compound & space group & system & method & remark & result \\
\hline
baddeleyite-type TiO2 & P21/c & As substituting for Ti, 12.5% As & DFT-PBEsol & doubtful & M$_{tot}$ per cell 0.394 Bohr magnetons; maximum local spin moment 0.059 Bohr magnetons \\
Pt2Ni5 & C2/m & (001) surface, 5.7 Å film & DFT (r2SCAN) & - & work function Φ 4.3 eV \\